* Ru: the Ru(0001) surface with 1 Cl, 1 O and 2 H added, structure 914c99: our DFT code (PBEsol) net change in energy since the start -0.36 eV
* Pb2Pt [I4/mcm]: r²SCAN volume 23.8 Å3/atom
* AlNa3O3 [C2/m]: r²SCAN volume 12.9 Å3/atom
* YFeCoSi2 [I-4m2]: r²SCAN ΔE_f -0.65 eV/atom
* LiAlS2 [P3m1]: r2SCAN+rVV10 net magnetic moment μ 0.00 μB per atom
* Zn3Tl2S4 [Ibam]: r²SCAN ΔE_f -0.73 eV/atom
* LuSI [Pmmn]: rev-vdW-DF2 net magnetic moment μ 0.00 μB per atom
* In3CsBr4 [Pmmn]: r2SCAN+rVV10 ΔE_f -1.04 eV/atom
* W3Se2Br2 [P-1]: r2SCAN+rVV10 volume 22.6 Å3/atom
* full-Heusler SnMnNi2: r²SCAN ρ_calc 8.86 g cm⁻³, formation energy with respect to competing phases 10 meV/atom, atomisation energy per atom 4.19 eV/atom, DOS at the Fermi level 0.50 per eV per atom
* TlBaGeH [P3m1]: r2SCAN+rVV10 ρ_calc 7.14 g cm⁻³, formation energy with respect to competing phases 63 meV/atom, atomisation energy per atom 3.17 eV/atom
* 500 °C-grown ZnTe + 45% MgTe alloy (anion share 1, Li dopant at 10^18 atoms/cm³): VASP (PBEsol with hybrid band edges) log10 of the hole concentration in cm⁻³ 15.00, log10 of the compensating charge density in cm⁻³ 17.64, solute supersaturation Δμ -0.215 eV